{"formula": "Ga4Al2P3Sb3", "sg": "Cm", "xc": "DFT-HSE06", "theoretical maximum bandgap in the neighbourhood of the Fermi energy [eV]": 1.175, "theoretical energy separation between the highest filled and lowest empty states [eV]": 1.175}
{"formula": "SrHSBr (11-20) surface", "sg": "P63mc", "case": "film thickness 7.0 Å", "xc": "DFT-r2SCAN", "theoretical smallest direct gap [eV]": 3.885}
{"formula": "Ge2Bi2Se5", "sg": "P-3m1", "xc": "GW (G₀W₀@r2SCAN)", "theoretical smallest direct gap [eV]": 0.613}
{"formula": "ScSbSe2Te", "sg": "P1", "case": "antimony-site magnesium (next to 6 Se), 1 in every 6 substituted", "xc": "HSE06+D3(BJ)", "theoretical maximum bandgap in the neighbourhood of the Fermi energy [eV]": 0.520, "theoretical energy separation between the highest filled and lowest empty states [eV]": 0.000}
{"formula": "Hf4S3Se4Te", "sg": "P3m1", "case": "hafnium-site lutetium (site 2 of 4), 1 in every 12 substituted", "xc": "r2SCAN+D3(BJ)", "lattice constant a [Å]": 3.736, "lattice parameter c [Å]": 24.61, "average distance from the dopant site to its 6 nearest neighbors [Å]": 2.708, "relative change in mean atomic volume [%]": 0.214}
{"formula": "La5AgIn4 (110) surface", "sg": "P4/mmm", "case": "film thickness 10.4 Å", "xc": "r2SCAN+SOC", "average DOS within approximately ±0.2 eV of the Fermi level [states/eV per atom]": 0.858}
{"formula": "TaNb4VC3", "sg": "P3m1", "case": "carbon-site oxygen (next to 3 Nb and 3 V), 1 in every 12 substituted", "xc": "DFT-r2SCAN", "average DOS within approximately ±0.4 eV of the Fermi level [states/eV per atom]": 0.413}
{"formula": "Ga4P3Sb", "sg": "P1", "xc": "DFT (LDA)", "theoretical energy separation between the highest filled and lowest empty states [eV]": 0.180, "theoretical maximum bandgap in the neighbourhood of the Fermi energy [eV]": 0.274}
{"formula": "Nb2AlC MAX phase", "sg": "P63/mmc", "case": "aluminum-site molybdenum, 1 in every 8 substituted", "xc": "r2SCAN+rVV10", "remark": "doubtful", "substitutional energy [eV]": 1.9}
{"formula": "ZrTi2VN4", "sg": "R-3m", "xc": "DFT-r2SCAN", "lattice constant a [Å]": 3.035, "lattice parameter c [Å]": 29.75}
{"formula": "Hf2PdAg3", "sg": "P4mm", "xc": "DFT-PBEsol", "average DOS within approximately ±0.4 eV of the Fermi level [states/eV per atom]": 0.412}
{"formula": "Y2PtNi3Si4", "sg": "P-4m2", "xc": "BEEF-vdW", "average DOS within approximately ±0.4 eV of the Fermi level [states/eV per atom]": 0.473}
{"formula": "YWN3", "sg": "Cmcm", "case": "neutral tungsten self-interstitial, relative to the pure elements, supercell of 30 atoms", "xc": "MACE-MPA-0 (machine-learned potential)", "defect formation enthalpy ΔHf [eV]": 2.4}
{"formula": "Ga2B3P5", "sg": "Imm2", "case": "neutral vacant phosphorus site (next to 3 B), 30 atoms/cell", "xc": "DFT-HSE06", "theoretical energy separation between the highest filled and lowest empty states [eV]": 0.000}
{"formula": "Li3UO4", "sg": "I4/mmm", "xc": "r2SCAN0", "remark": "doubtful", "theoretical maximum bandgap in the neighbourhood of the Fermi energy [eV]": 4.790}
{"formula": "Mg2BiPO6", "sg": "Cmcm", "case": "phosphorus-site germanium, 1 in every 4 substituted", "xc": "DD-r2SCANH", "remark": "doubtful", "theoretical maximum bandgap in the neighbourhood of the Fermi energy [eV]": 3.763}